With Boltzmann equation in r²SCAN+U+rVV10, we obtain for MoOF3 (Cm) (remark: without scattering by spins) a r2SCAN+U BTE phonon thermal conductivity κ_ph in the direction of poorest heat conduction at 300 K of 1.34 W/m·K, a κ_lat anisotropy ratio (max/min) at 300 K from BTE calculations using r2SCAN with a Hubbard U correction of 4.71 and an isotropic average of κ_ph (300 K, r²SCAN+U including dispersion interactions) of 4.5 W/m·K. With Boltzmann equation in r²SCAN+U+rVV10, we obtain for NiGaAlO4 (P4_122) (remark: without scattering by spins) a r2SCAN+U BTE phonon thermal conductivity κ_ph in the direction of poorest heat conduction at 300 K of 40.02 W/m·K, a κ_lat anisotropy ratio (max/min) at 300 K from BTE calculations using r2SCAN with a Hubbard U correction of 1.04 and an isotropic average of κ_ph (300 K, r²SCAN+U including dispersion interactions) of 40.6 W/m·K. Calculations on AlMoF6 (R32) with Boltzmann equation in r²SCAN+U+rVV10 (remark: without scattering by spins) yield a r2SCAN+U BTE phonon thermal conductivity κ_ph in the direction of poorest heat conduction at 300 K of 5.65 W/m·K, a κ_lat anisotropy ratio (max/min) at 300 K from BTE calculations using r2SCAN with a Hubbard U correction of 1.57 and an isotropic average of κ_ph (300 K, r²SCAN+U including dispersion interactions) of 6.7 W/m·K.